* TaCuAg₂Te₄ (space group P4̄2m): an optimally tuned hybrid (PBE-based) tuned SR EXX fraction 25.0 %, spread of the WF selected for tuning 3.46 Å²
* ZnAl2O4 spinel (space group Fd-3m): an optimally tuned hybrid (PBE-based) tuned SR EXX fraction 33.9 %, spread of the WF selected for tuning 0.84 Å²
* SrMgF$_{4}$ (space group Cmc2$_{1}$, No. 36): an optimally tuned hybrid (PBE-based) tuned SR EXX fraction 45.8 %, spread of the WF selected for tuning 0.62 Å²
* Sr$_{2}$SiS$_{4}$ (space group P2$_{1}$/m, No. 11): an optimally tuned hybrid (PBE-based) tuned SR EXX fraction 35.2 %, spread of the WF selected for tuning 2.04 Å²
* KLi$_{2}$As (space group Pmmn, No. 59): an optimally tuned hybrid (PBE-based) tuned SR EXX fraction 34.9 %, spread of the WF selected for tuning 3.33 Å²